HSE06 run on BeCs₂Mn₂Te₄ (P4₂/nnm, tetragonal) finished: computed minimum vertical gap between the valence and conduction bands = 2.97 eV
PBE run on FeHfTaO6 (P-421m) finished: density ρ = 7.96 g/cm^3, ΔE vs. competing phases = 43 meV per atom, cohesive energy of the solid = 6.81 eV/atom